Calculated properties

Sc2RuZn4 [P4/nmm, no. 129] by r²SCAN => lattice constant a 6.738 Å, lattice parameter c 4.933 Å, calculated density 6.711 g/cm³, average nearest-neighbor distance ⟨dNN⟩ 2.566 Å, minimum interatomic distance 2.466 Å
CsKAgSb [P2_1/m, no. 11], bismuth at the antimony position, site fraction 1/8 by HSE06 => lattice constant a 6.602 Å, unit cell dimension b 6.509 Å, lattice parameter c 7.557 Å, average bond length at the dopant site (2 nearest neighbors) 2.779 Å, volumetric strain based on volume per atom 0.573 %
Sn4Ge3 [P1] by r²SCAN => lattice constant a 4.376 Å, unit cell dimension b 7.597 Å, lattice parameter c 13.11 Å
Nb3GaC2 [P63/mmc], Pb substituting for Ga, 1 in 8 by r²SCAN => lattice constant a 3.124 Å, lattice parameter c 19.14 Å, average bond length at the dopant site (12 nearest neighbors) 3.023 Å, volumetric strain based on volume per atom 1.105 %
LiZrSe2 [P-3m1, no. 164] by r²SCAN => lattice constant a 3.743 Å, lattice parameter c 6.667 Å, calculated density 5.256 g/cm³, average nearest-neighbor distance ⟨dNN⟩ 2.728 Å, minimum interatomic distance 2.727 Å
Bi8Se3 [C2/m, no. 12], bromine at the selenium position (6-fold site), site fraction 1/9 by rVV10 => lattice constant a 7.740 Å, unit cell dimension b 4.522 Å, lattice parameter c 21.58 Å, average bond length at the dopant site (6 nearest neighbors) 3.291 Å, volumetric strain based on volume per atom 1.237 %
K6Fe2O5 [Cm], H substituting for O (site 2 of 3), 1 in 10 by HSE06 => lattice constant a 6.997 Å, unit cell dimension b 11.37 Å, lattice parameter c 6.696 Å, average nearest-neighbor distance at the doped site 1.940 Å, volumetric strain based on volume per atom 0.588 %
Ba4LaO5 [I4, no. 79], nitrogen at the oxygen position (next to 5 Ba and 1 La), site fraction 1/15 by r²SCAN => lattice constant a 8.656 Å, lattice parameter c 5.472 Å, average bond length at the dopant site (6 nearest neighbors) 2.735 Å, volumetric strain based on volume per atom 1.065 %
NpB2C [R-3m, no. 166], fluorine at the boron position, site fraction 1/12 by PBEsol => lattice constant a 6.636 Å, lattice parameter c 10.51 Å, average nearest-neighbor distance at the doped site 1.493 Å, volumetric strain based on volume per atom 3.554 %
ZrPd5As [P4/mmm, no. 123], molybdenum at the zirconium position, site fraction 1/4 by r²SCAN => lattice constant a 4.018 Å, lattice parameter c 7.036 Å, average bond length at the dopant site (12 nearest neighbors) 2.811 Å, volumetric strain based on volume per atom -0.780 %
Ta10Ge5Si [I422], Ga substituting for Ge (9-fold site), 20% Ga by r²SCAN => lattice constant a 6.605 Å, lattice parameter c 12.03 Å, average bond length at the dopant site (9 nearest neighbors) 2.639 Å, volumetric strain based on volume per atom 0.017 %
InGaNAs [P3m1, no. 156], lead at the indium position, site fraction 1/9 by r²SCAN => lattice constant a 3.782 Å, lattice parameter c 6.232 Å, average bond length at the dopant site (3 nearest neighbors) 2.499 Å, volumetric strain based on volume per atom 1.837 %
magnesium telluride [R-3m, no. 166] by HSE06+D3 => lattice constant a 4.614 Å, lattice parameter c 21.43 Å, calculated density 3.830 g/cm³, average nearest-neighbor distance ⟨dNN⟩ 2.777 Å, mean layer spacing 7.142 Å; vs observed: MgTe (wurtzite, P63mc): density 3.85 g/cm³
Ga3Al4As7 [Imm2, no. 44], tin at the arsenic position (site 2 of 4), site fraction 1/14 by r²SCAN => lattice constant a 4.001 Å, unit cell dimension b 28.36 Å, lattice parameter c 5.747 Å, average bond length at the dopant site (4 nearest neighbors) 2.618 Å, volumetric strain based on volume per atom 2.020 %
CaTaPd6 [P4/mmm, no. 123] by r²SCAN => lattice constant a 4.007 Å, lattice parameter c 8.052 Å, calculated density 11.04 g/cm³, average nearest-neighbor distance ⟨dNN⟩ 2.758 Å, mean separation ⟨d⟩ between palladium and its 12 closest neighbors 2.839 Å
Ta5W [Cmmm, no. 65] by r²SCAN => lattice constant a 4.635 Å, unit cell dimension b 13.99 Å, lattice parameter c 3.265 Å, calculated density 17.08 g/cm³, average nearest-neighbor distance ⟨dNN⟩ 2.810 Å, minimum interatomic distance 2.784 Å
TaPtZn2 [P4mm, no. 99] by r²SCAN => lattice constant a 2.861 Å, lattice parameter c 7.308 Å
AgInGeO4 [I-4] by r²SCAN => lattice constant a 5.440 Å, lattice parameter c 7.775 Å, calculated density 5.186 g/cm³, average nearest-neighbor distance ⟨dNN⟩ 1.889 Å, minimum interatomic distance 1.758 Å
Al7P4As3 [C2], Sn substituting for P (site 2 of 2), 1 in 8 by r²SCAN => lattice constant a 12.47 Å, unit cell dimension b 5.627 Å, lattice parameter c 8.903 Å, average bond length at the dopant site (4 nearest neighbors) 2.614 Å, volumetric strain based on volume per atom 2.876 %
NbRh [Pmma, no. 51] by r²SCAN => lattice constant a 13.66 Å, unit cell dimension b 2.848 Å, lattice parameter c 4.823 Å
antifluorite lithium sulphide by PBEsol => lattice constant a 5.655 Å; vs observed: a = 5.71 Å (fluorite, X-ray diffraction)
BC8 elemental silicon, substitutional silver, site fraction 1/64 by r²SCAN => lattice constant a 6.648 Å, average bond length at the dopant site (4 nearest neighbors) 2.479 Å, volumetric strain based on volume per atom 0.026 %
NaYPO4F [C2/m, no. 12], calcium at the yttrium position, site fraction 1/4 by r²SCAN => lattice constant a 9.010 Å, unit cell dimension b 6.971 Å, lattice parameter c 6.478 Å, average bond length at the dopant site (8 nearest neighbors) 2.397 Å, volumetric strain based on volume per atom 1.607 %
SnSi7 [P2_1/m, no. 11], gallium at the tin position, site fraction 1/8 by r²SCAN => lattice constant a 6.851 Å, unit cell dimension b 3.881 Å, lattice parameter c 13.14 Å, average bond length at the dopant site (4 nearest neighbors) 2.456 Å, volumetric strain based on volume per atom -0.743 %